Sn₂Te₃ (space group R3̄m) / r²SCAN+rVV10 / phonon MFP at 50% of cumulative κL at room temperature from the Boltzmann transport equation with r2SCAN 15.5 nm / proportion of heat-carrying phonon scattering due to four-phonon interactions in an r2SCAN BTE calculation at room temperature 7.8 % / gain in phonon thermal conductivity at room temperature on removing isotope scattering (r2SCAN with a dispersion correction) 1.2 %
InTeBr (space group P2₁/c) / a photodiode's simulation (drift-diffusion, with HSE06's gap and AMSET on r²SCAN's bands) / product of 3 dB bandwidth and QE 0.00 GHz / photodiode quantum efficiency (QE) at 670 nm 0.00 %